First-principles data

With r²SCAN+rVV10, we obtain for P4N4F8 [P2_1/c] a first-neighbor distance r(P–F) of 1.53 angstrom and a first-neighbor distance r(P–N) of 1.55 angstrom. Calculations on V12RhGa3 [Pmmm] with r²SCAN yield a V–V nearest-neighbor distance of 2.28 angstrom, a first-neighbor distance r(V–Rh) of 2.63 angstrom and a first-neighbor distance r(V–Ga) of 2.64 angstrom. Calculations on La4RhIrTe2 [P2/m] with r²SCAN+rVV10 yield a first-neighbor distance r(La–Ir) of 2.92 angstrom, a first-neighbor distance r(La–Rh) of 2.93 angstrom and a first-neighbor distance r(La–Te) of 3.30 angstrom. Calculations on Sc2RhIn8 [P4/mmm] with r²SCAN yield a first-neighbor distance r(Rh–In) of 2.72 angstrom, an In–In nearest-neighbor distance of 3.01 angstrom and a first-neighbor distance r(Sc–In) of 3.15 angstrom. With r²SCAN, we obtain for LaNiRhIn [Pmma] a first-neighbor distance r(Ni–In) of 2.60 angstrom, a first-neighbor distance r(Ni–Rh) of 2.64 angstrom and a first-neighbor distance r(La–Ni) of 2.74 angstrom. With r²SCAN+U, we obtain for TbIG garnet a first-neighbor distance r(Fe–O) of 1.87 angstrom and a first-neighbor distance r(Tb–O) of 2.36 angstrom. Calculations on Na3La2HoSe6 [C2/m] with r²SCAN+rVV10 yield a first-neighbor distance r(Ho–Se) of 2.87 angstrom, a first-neighbor distance r(La–Se) of 2.99 angstrom and a first-neighbor distance r(Na–Se) of 3.00 angstrom. Calculations on hexagonal Laves phase LaOs2 with r²SCAN yield an Os–Os nearest-neighbor distance of 2.63 angstrom and a first-neighbor distance r(La–Os) of 3.14 angstrom. Calculations on K3CdBr5 [I4/mcm] with r²SCAN+rVV10 yield a first-neighbor distance r(Cd–Br) of 2.58 angstrom and a first-neighbor distance r(K–Br) of 3.19 angstrom. Calculations on LaY3N4 [P2/c] with r²SCAN yield a first-neighbor distance r(Y–N) of 2.42 angstrom and a first-neighbor distance r(La–N) of 2.55 angstrom. With r²SCAN+rVV10, we obtain for CsHoHgTe3 [Cmcm] a first-neighbor distance r(Hg–Te) of 2.78 angstrom, a first-neighbor distance r(Ho–Te) of 3.10 angstrom and a first-neighbor distance r(Cs–Te) of 3.83 angstrom. With r²SCAN, we obtain for Sn3B4O9 [P2_1/c] a first-neighbor distance r(B–O) of 1.35 angstrom and a first-neighbor distance r(Sn–O) of 2.11 angstrom. With r²SCAN+rVV10, we obtain for C8H10Cd2N4O10S [P-1] a first-neighbor distance r(O–S) of 1.47 angstrom and a first-neighbor distance r(Cd–O) of 2.23 angstrom. Calculations on HfZrPd4Zn2 [P4/mmm] with r²SCAN yield a first-neighbor distance r(Hf–Pd) of 2.75 angstrom, a first-neighbor distance r(Pd–Zn) of 2.75 angstrom and a first-neighbor distance r(Zr–Pd) of 2.77 angstrom. Calculations on C13H17ClN2O [P-1] with r²SCAN+rVV10 yield a first-neighbor distance r(H–N) of 1.02 angstrom, a first-neighbor distance r(C–H) of 1.08 angstrom, a first-neighbor distance r(C–N) of 1.31 angstrom, a first-neighbor distance r(C–O) of 1.37 angstrom, a C–C nearest-neighbor distance of 1.38 angstrom and a first-neighbor distance r(H–Cl) of 2.05 angstrom. Calculations on Ni14AlSb [P4/mmm] with r²SCAN yield a Ni–Ni nearest-neighbor distance of 2.43 angstrom, a first-neighbor distance r(Ni–Al) of 2.52 angstrom and a first-neighbor distance r(Ni–Sb) of 2.52 angstrom.